| compound | space group | method | remark | magnetic moment [Bohr magnetons per atom] |
|---|---|---|---|---|
| Ca2Te3O8 | C2/c, #15 | HSE06 | - | 0.0 |
| Rb3TaO4 | I-42m, #121 | r2SCAN | - | 0.0 |
| MgBeSi | P4/nmm, #129 | r2SCAN | - | 0.0 |
| zircon-type LuPO4 | - | r²SCAN+rVV10 | - | 0.0 |
| KCu2Ge | R-3m, #166 | r2SCAN | - | 0.0 |
| CaSb2S4 | R-3m, #166 | optB86b-vdW | - | 0.0 |
| YCdSi | I4/mmm, #139 | r2SCAN | - | 0.0 |
| CsRb3AuSb | Cmcm, #63 | r2SCAN | - | 0.0 |
| CaICl | Pnma, #62 | r²SCAN+rVV10 | - | 0.0 |
| Cs2LiCeCl6 elpasolite | - | r²SCAN+rVV10 | the magnetic order is undecided | 0.1 |
| Al4CO4 | Cmc21 | HSE06 | - | 0.0 |
| CsBH4 | P4/nmm, #129 | r²SCAN+rVV10 | - | 0.0 |